First-principles data

Crystal; Space group; experiment; Method; Calculated direct band gap [eV]; Calculated band gap including spin-orbit coupling [eV]; Calculated density [g/cm^3]; E_hull (compound itself excluded from the hull) [meV/atom]
Na2Se; P63/mmc; Na2Se (Fm-3m): density 2.625 g/cm³ (283 K); HSE06+D3; 2.71; 2.58; 2.83; 182